{"formula": "Ba5As3H", "sg": "P63/mcm", "xc": "r²SCAN+rVV10", "magnitude of CQ(H) [MHz]": 0.0024, "frequency of the uppermost H NQR line [MHz]": 0.0018}